Computed values

crystal	symmetry	system	theory	surface energy per unit area [J/m2]
TmAu2	I4/mmm	(001) slab, 9.0 Å film	PBEsol+SOC	1.3